Computed values

| Crystal | Functional | Remark | Distance to the nearest Cu atom (at its lowest site) [Å] | Height above the clean surface's outermost atom (at its lowest site) [Å] | Bader charge (at its lowest site) [e] | Magnitude of its Hirshfeld spin moment (at its lowest site) [μB] |
|---|---|---|---|---|---|---|
| single W adatom on Sb-substituted Cu(111) (Sb in 1/4 of the top layer) | r2SCAN+rVV10 | the adatom is metastable, as it's lower once it enters or rearranges the surface; functionals disagree on its spin; the added element's arrangement is assumed | 2.52 | 1.19 | 0.39 | 1.41 |